Calculated properties

With PET-OMat-S (machine-learned potential), we obtain for Mg₂AsBr (#160) (pressurized to 8 GPa) a lowest zone-centre optic mode frequency (negative when imaginary) of 54.37 cm^-1.